First-principles data

Within r2SCAN, the (100) surface of Ba2HgPSb (space group P21/m) (7.6 Å film) is found to have a surface energy of 0.32 J/m².
the (101̄1) Mg₂YAs₂ surface (space group P3̄m1) (13.1-Å-thick slab) was studied in PET-MAD-S 1.6 (machine-learned potential), where its surface energy equals 0.65 J/m².
Within r2SCAN, the (110) Zr₄NO surface (space group I4₁md) (5.4-Å-thick slab) (remark: doubtful: it includes the strain energy of another functional's geometry) is found to have a surface energy of 2.34 J/m².
the (001) Ba₅Sb₄ surface (space group Cmce) (4.5-Å-thick slab) was studied in PET-OMat-S+D3(BJ) (machine-learned potential), where its surface energy equals 0.54 J/m².
the (100) NiCu₃ surface (space group I4/mmm) (8.9-Å-thick slab) was studied in WC (remark: doubtful: it includes the strain energy of another functional's geometry), where its surface energy equals 2.33 J/m².
Within PBEsol, the (0001) TaAlSi surface (space group P3₂12) (11.2-Å-thick slab) is found to have a surface energy of 2.19 J/m².
Within MACE-MPA-0 (machine-learned potential), the (110) B20 PdAl surface (6.9-Å-thick slab) is found to have a surface energy of 1.58 J/m².
The (001) surface of LaZnAl (space group Pnma) (11.2 Å film) was studied in HISS (remark: doubtful: it includes the strain energy of another functional's geometry), where its surface energy equals 1.48 J/m².